## Si(100)-(2×1), with one H on each dimer atom, reaction Si-H* + AlMe2Cl → Si-Me* + AlHMeCl (ligand's swap with surface hydrogen), 1.18 nm² cell
rev-vdW-DF2//r²SCAN+rVV10 results
remark: not checked against measurements
activation barrier (from the adsorbed state): 1.04 eV
transition-state energy (relative to the separated reactants): 0.45 eV
reverse barrier (from the adsorbed products): 0.90 eV
overall barrier (largest rise from any state to a later one, desorption included): 1.04 eV

## H-terminated Ge(001)-(2×1) except at the reaction site, reaction SnH4(g) → SnH3* + H* (dissociative adsorption; SnH3 goes to the Sn atom and H to the Ge atom) at the two atoms of one dimer (bare Ge and bare Sn), in-plane supercell area 2.56 nm²
rev-vdW-DF2//r²SCAN+rVV10 results
remark: r2SCAN+rVV10 missed its lab check on barriers; the saddle covers only part of the step
activation barrier (from the adsorbed state): 0.26 eV
transition-state energy (relative to the separated reactants): -0.18 eV

## α-cristobalite SiO₂(101) with a single-silanol density of 4.9 nm⁻², reaction O-BCl(OH)* + H2O → O-B(OH)2* + HCl (co-reactant's ligand exchange; following O-H* + BCl3 → O-BCl2* + HCl and then O-BCl2* + H2O → O-BCl(OH)* + HCl; the grafted B is bonded to one O of the surface), A_cell = 1.63 nm²
HSE06-D3(BJ)//r²SCAN+rVV10 with a ωB97M-V cluster correction results
remark: r2SCAN+rVV10 missed its lab check on barriers
activation barrier (from the adsorbed state): 0.64 eV
transition-state energy (relative to the separated reactants): -0.09 eV
reverse barrier (from the adsorbed products): 0.66 eV
overall barrier (largest rise from any state to a later one, desorption included): 0.64 eV

## Ge(100)-(2×1), with one H on each dimer atom, etch step (*Ge)2(*GeH)GeH + NF2(g) → (*Ge)2(*GeH)Ge• + NHF2(g) (NF2• taking H), 1.28 nm² cell
RPBE//r²SCAN+rVV10 results
remark: r2SCAN+rVV10 missed its lab check on barriers; semilocal DFT tends to lower or remove radicals' barriers
activation barrier (from the adsorbed state): 0.16 eV
transition-state energy (relative to the separated reactants): 0.30 eV
reverse barrier (from the adsorbed products): 0.42 eV
overall barrier (largest rise from any state to a later one, desorption included): 0.30 eV

## bare α-Al2O3(1-102), etch step CH3F(g) → CH3 (on 1 O) + F (on 1 Al) (CH3F breaking its C-F bond), 1.22 nm² cell
RPBE//r²SCAN+rVV10 results
remark: not checked against measurements
activation barrier (from the adsorbed state): 1.66 eV
transition-state energy (relative to the separated reactants): 1.49 eV
reverse barrier: 2.44 eV

## bare monoclinic ZrO2(-111), reaction InMe3 → InMe2* + Me* (dissociative adsorption), 1.33 nm² cell
r²SCAN+rVV10 results
remark: this method missed its lab check on barriers; the saddle may be that of another motion
activation barrier (from the adsorbed state): 0.36 eV
transition-state energy (relative to the separated reactants): -1.13 eV
reverse barrier: 0.13 eV

## amorphous TiO2, reaction Ti-O + H2S → Ti-SH + H-O of one molecule with one Ti-O bond, at one 1.88 Å bond picked for a low transition state, with the attacked Ti bonded to 6 O, and the leaving O to 3 Ti at angles of 94° and 131° to the bond
r²SCAN+rVV10 results
remark: barely checked against measurements; a learned potential made the glass; other bonds change too; probably about 0.2 eV too low, to judge by coupled cluster on molecules; the search is unsure in glasses with a metal; the attacked bond doesn't fully break; a higher saddle may lie on the way
activation barrier (from the molecule's lowest state beside the bond): 0.51 eV

## dimerized Si₀.₅Ge₀.₅(100)-(2×1) with all dimer atoms singly capped by chlorine, etch step (*Si)SiCl3 → *SiCl + SiCl2(g) (SiCl2 leaving; once the site has reacted with 2 Cl2), at the Si initially bonded to Cl at 2.05, 2.05 and 2.06 Å and to Si at 2.46 Å, breaking its 2.06 Å and 2.46 Å bonds, 1.22 nm² cell
rev-vdW-DF2//r²SCAN+rVV10 results
remark: r2SCAN+rVV10 missed its lab check on barriers; includes the strain of a crowded layer; one random arrangement of the alloy
activation barrier: 0.61 eV
overall barrier (largest rise from any state to a later one, desorption included): 0.92 eV